Calculated properties

* low-density a-InGaZnO₄ (ρ = 5.24 g/cm³), In atom (neighbours O at 2.05, 2.08, 2.08 and 2.21 Å; nearest metal Ga at 3.08 Å; 2.44 Å from the defect) at an O vacancy (charge +1; the missing O was bonded to 2 In and 1 Ga; nearest metals Ga at 1.8 Å, In at 2.3 Å, In at 2.4 Å, Ga at 3.2 Å and In at 3.4 Å): HSE06 on r²SCAN geometries (remark: not checked against measurements; a learned potential made the glass; this method's Ga and In couplings were 30 to 70% too small in two measured radicals; the isotropic part lacks core polarization; this form is never the stable one in HSE06) ¹¹⁵In hyperfine tensor average (A_xx + A_yy + A_zz)/3 143 MHz, smallest-magnitude eigenvalue of the In-115 hyperfine matrix 135 MHz, principal value of A(¹¹⁵In) with the second-largest magnitude 136 MHz, strongest principal hyperfine coupling to the indium-115 nucleus 157 MHz